With DFT-r2SCAN, we obtain for an aluminum–hydrogen defect pair (Al(Mg)–H(i)) in magnesium oxide (charge 0, atom: Mg with 1 H at 1.72 Å and 6 O at 2.04 to 2.60 Å, 1.7 Å from the defect) a net Bader charge on Mg in the ground state of 1.66 e and a defect-induced change in the Bader charge on magnesium of -0.01 e.